otherwise H-covered Ge(001)-2×1, reaction Sb(CH3)3(g) → Sb(CH3)2* + CH3* (dissociative adsorption) at the two atoms of one dimer (bare Ge and bare Ge), 2.56 nm² cell / HSE06-D3(BJ)//r2SCAN+rVV10 with a ωB97M-V cluster correction (remark: not checked against measurements; one fragment hasn't reached its own site; other bonds change too) / energy of reaction, from isolated reactants to product -2.16 eV
the reaction SiH2Cl2* → SiHCl2* + H* on Si-terminated tetragonal WSi2(112) precovered with 14.5 O per nm², 1.24 nm² cell / rev-vdW-DF2 (remark: not checked against measurements; the surface itself rearranges; it may split as it lands; the layer rearranges into a higher form than its reference, and a lower one may exist; an adsorbed state may be short-lived; the layer rearranges into a lower form than its reference; the layer has a lower arrangement that the search missed; may include a further rebuilding of the surface) / energy change of the surface reaction, each species adsorbed on its own 0.47 eV
dissociation of adsorbed CHNHC into adsorbed CHNC and H on the Co/Si-terminated CoSi2(110) surface / RPBE//rev-vdW-DF2 (remark: not checked against measurements) / energy change of the surface reaction, each species adsorbed on its own 0.30 eV
the reaction Rh(cyclo[CCHCHCHCH])(cod)* → Rh(cod)* + cyclo[CCHCHCHCH]* on Rh(100), cod: 1,5-cyclooctadiene / rev-vdW-DF2 (remark: this method puts whole depositions too far uphill; an adsorbate's ring lies on the surface, and has nearly left its metal) / energy change of the surface reaction, each species adsorbed on its own 0.55 eV
TiSi2O6 in non-crystalline form, reaction Si-O + NH3 → Si-NH2 + H-O of one molecule with one Si-O bond, lowest found in a search over such bonds / rev-vdW-DF2 on r2SCAN+rVV10 geometries (remark: the same calculation in r2SCAN+rVV10 missed its lab check on reaction energies; a learned potential made the glass; the search is unsure in glasses with a metal; includes a lasting rearrangement of the glass) / overall reaction energy from the free gas molecule and guest-free glass to the product (negative if downhill) -0.55 eV
the reaction RuH2(PF3)3* → RuH(PF3)3* + H* on Al/Ru-terminated RuAl(110) / optB88-vdW//rev-vdW-DF2 (remark: this method puts whole depositions too far uphill) / energy change of the surface reaction, each species adsorbed on its own -0.26 eV
the reaction cyclo[CH(SiI2)CHCHCHCH]* → (Cp)* + SiI2* on Si/Ti-terminated C54-TiSi2(131) (axes a < b < c) / optB88-vdW//rev-vdW-DF2 (remark: not checked against measurements) / energy change of the surface reaction, each species adsorbed on its own -0.78 eV
amorphous silicon oxycarbide with 9% C and no H (modelled as Si42C10O64), reaction Si-O + HBr → Si-Br + H-O of one molecule with one Si-O bond, at one 1.67 Å bond picked for a low product, with the attacked Si bonded to 4 O, and the leaving O to 2 Si at an angle of 133° to the bond / r2SCAN on r2SCAN+rVV10 geometries (remark: the same calculation in r2SCAN+rVV10 missed its lab check on reaction energies; the glass is a bond-switching model) / overall reaction energy from the free gas molecule and guest-free glass to the product (negative if downhill) -0.78 eV
the reaction SiH3CH3* → SiH2CH3* + H* on Si-terminated IrSi(011) (axes b < a < c) precovered with 4.4 PF3 per nm², 1.57 nm² cell / optB88-vdW//rev-vdW-DF2 (remark: not checked against measurements) / energy change of the surface reaction, each species adsorbed on its own -0.40 eV
α-cristobalite SiO2(101) slab with 4.9 single Si–OH groups per square nanometer of surface, reaction O-H* + O-SiH2(NEt2)* → (O)2SiH2* + HNEt2 (later ligand exchange; following O-H* + SiH2(NEt2)2 → O-SiH2(NEt2)* + HNEt2; the grafted Si is bonded to one O of the surface), 1.63 nm² cell / HSE06-D3(BJ)//r2SCAN+rVV10 with a ωB97M-V cluster correction (remark: not checked against measurements) / energy of the separated products relative to the initial state 0.23 eV / reaction energy to the adsorbed products, before desorption -0.05 eV / volatile by-product desorption energy 0.28 eV
surface step CH2C(O)CHCHCHC* + O* → CH2C(O)CCHCHC* + OH* on the (111) face of platinum / RPBE//rev-vdW-DF2 (remark: not checked against measurements) / energy change of the surface reaction, each species adsorbed on its own -0.14 eV
hydroxylated β-Ga2O3 substrate, (010) face, OH site density 5.8 nm^-2 (terminal) and 5.8 nm^-2 (bridging), reaction O-GaEt2* + O3 → O-GaEt(CH2CH2-OOOH)* (oxidant's insertion; following O-H* + GaEt3 → O-GaEt2* + C2H6; the grafted Ga is bonded to one O and one OH of the surface), 1.37 nm² cell / HSE06-D3(BJ)//r2SCAN+rVV10 (remark: not checked against measurements) / energy of reaction, from isolated reactants to product -2.18 eV / best-site reaction energy, separated reactants to product (best of the sites found) -2.72 eV